Within MACE-MPA-0 (machine-learned potential), Gd3MgO (Pm-3m) (remark: not the ground state) is found to have a bulk elastic modulus of 70 GPa.